Crystal & Symmetry & Method & Remark & Energy relative to the C2 order with 62% unlike pairs [meV/atom] \\
\hline
triclinic Al$_3$Ga$_4$As$_7$ & P1, no. 1 & rev-vdW-DF2 & doubtful: it includes the strain energy of another functional's geometry & -0.320 \\